| Crystal | Space group | Case | measured | Functional | Remark | Result |
|---|---|---|---|---|---|---|
| CsHgF$_3$ | P4/mmm | +2% biaxial strain in the (001) plane | - | GGA-PBEsol | - | computed widest gap near the Fermi level 0.433 eV; computed gap between filled and empty levels 0.433 eV |
| chalcopyrite silver indium selenide | - | - | formation enthalpy -241.8 kJ/mol | SevenNet-0 (machine-learned potential) | - | formation energy -0.43 eV per atom |
| SrAgAs | P6$_3$/mmc | neutral H interstitial (H$_\text{i}$), 24-atom simulation cell, with respect to the elemental phases | - | PET-MAD-S 1.6+D3(BJ) (machine-learned potential) | - | formation energy 0.86 eV |
| GeBi2Se2Te2 | R3m | neutral Te-on-Se antisite (6-fold site), 28-atom cell, from the pure elements | - | PET-OMat-S (machine-learned potential) | doubtful: it includes the strain energy of another functional's geometry | formation energy 0.53 eV |